Q: What does r2SCAN+rVV10 give for Br/Cu(111) with 18.2 Br atoms nm⁻² adsorbed on the originally clean surface (0.66 nm² surface cell) (remark: a rebuilt layer, which a real surface needn't reach)?
A: The broken backbonds per supercell is 31.

Task: estimate the r2SCAN+rVV10 result for AlN(10-10), with one OH on each top Al and one H on each top N, after replacing 2.2 OH per nm² by F (0.93 nm² surface cell) (remark: the starting surface has a lower form).
Answer: broken backbonds per supercell 0.0

Q: What does r2SCAN+rVV10 give for siloxane-bridged α-quartz SiO2(0001) with 3.5 HBr/nm² adsorbed on the bare surface (1.44 nm² surface cell) (remark: a rebuilt layer, which a real surface needn't reach)?
A: The broken backbonds per supercell is 20.

Task: estimate the r2SCAN+rVV10 result for aminated monoclinic HfO2(001), with 3.8 bridging NH2 and 3.8 bridging OH per nm², after replacing 2.8 NH2 per nm² by F (1.05 nm² surface cell) (remark: the starting surface has a lower form).
Answer: broken backbonds per supercell 0.0